When ScGaAl₆ [Cmmm] is calculated with r²SCAN, the plasma frequency is 6.91 eV, the rms Fermi velocity is 9.43 ×10⁵ m/s, the resistivity times mean free path is 10.6 ×10⁻¹⁶ Ω m², the lowest plasma frequency is 6.39 eV, the highest plasma frequency is 7.68 eV and the resistivity times mean free path along best axis is 9.22 ×10⁻¹⁶ Ω m².